{"compound": "Mg₃PdIn(110)", "space_group": "C2/m", "system": "8.3 Å film", "method": "r2SCAN+rVV10", "remark": "doubtful", "density of states within about 0.2 eV of the Fermi level [states/eV per atom]": 0.308}
{"compound": "Ca₂Ru₃O₈(110)", "space_group": "C2/m", "system": "9.9 Å film", "method": "HSE06", "remark": "doubtful", "calculated band gap [eV]": 1.31}
{"compound": "Ca₂PtAs₂", "space_group": "C2/m", "method": "PBEsol", "bulk modulus [GPa]": 65}
{"compound": "γ-MoC", "system": "palladium-on-molybdenum substitution, 1 in 18", "method": "r2SCAN", "lattice constant a [Å]": 2.916, "lattice constant c [Å]": 2.815, "mean distance from the doped site to its 6 nearest neighbours [Å]": 2.285, "change in volume per atom [%]": 0.253}
{"compound": "Cs₂Rb₂OAt₂(100)", "space_group": "I4/mmm", "system": "14.2 Å film", "method": "r2SCAN+D4", "electron affinity [eV]": 1.54}
{"compound": "TiV₅(110)", "space_group": "C2/m", "system": "3.6 Å film", "method": "PBEsol", "surface energy [J/m2]": 2.78}
{"compound": "Y2Pt2Pd4B", "space_group": "I4/mmm", "method": "r2SCAN", "density of states within about 0.4 eV of the Fermi level [states/eV per atom]": 0.342}
{"compound": "Ni2CuAl4", "space_group": "C2/m", "method": "optPBE-vdW", "remark": "doubtful", "density of states within about 0.4 eV of the Fermi level [states/eV per atom]": 0.321}
{"compound": "Ba2NCl", "space_group": "R-3m", "method": "r2SCAN", "lattice constant a [Å]": 4.103, "lattice constant c [Å]": 22.88}
{"compound": "MnFe₂Al₃", "system": "film, in (101) orientation,, about 8 Å thick ({310} on the underlying cubic axes), with Ga for the outermost Al", "method": "PBEsol", "remark": "doubtful", "net moment [μB/atom]": 0.74}
{"compound": "KRhF6", "space_group": "R-3m", "system": "(11-20) surface, 7.5 Å film", "method": "HSE06", "remark": "doubtful: this k-mesh is coarse for a metal", "ionization energy [eV]": 9.77}
{"compound": "Co5Si3", "space_group": "P63/mcm", "system": "neutral Co vacancy (8-fold site), 32-atom cell", "method": "PBEsol", "density of states within about 0.4 eV of the Fermi level [states/eV per atom]": 0.931, "spin polarisation near the Fermi level [%]": -39.76, "net spin moment of the cell [μB]": 10.29, "largest spin moment on one atom [μB]": 0.868}
{"compound": "GaAsO₄(110)", "space_group": "C222₁", "system": "5.0 Å film", "method": "LDA", "ionization energy [eV]": 8.66}
{"compound": "MnCoSn₄", "space_group": "C2/m", "system": "nickel-on-cobalt substitution, 1 in 4", "method": "r2SCAN", "remark": "doubtful", "lattice constant a [Å]": 9.162, "lattice constant b [Å]": 11.63, "lattice constant c [Å]": 6.487, "mean distance from the doped site to its 10 nearest neighbours [Å]": 2.810, "change in volume per atom [%]": 0.738}
{"compound": "MoReS₃Se", "space_group": "P2/m", "method": "HSE06+D3(BJ)", "remark": "doubtful: it includes the strain energy of another functional's geometry", "energy of formation [eV/atom]": -0.68}
{"compound": "RhPt2Ga2", "space_group": "P-3m1", "system": "(10-10) surface, 10.7 Å film", "method": "PBEsol", "surface energy [J/m2]": 2.10}